rev-vdW-DF2 predicts that the reaction Ru(dmbd)(CO)2* → Ru(CO)2* + dmbd* on Ru/Si-terminated CsCl-type RuSi(110) (dmbd: 2,3-dimethylbutadiene) (remark: this method missed its lab check; the saddle has no imaginary mode on a rigid slab) has an activation energy from the adsorbed reactant of 1.10 eV.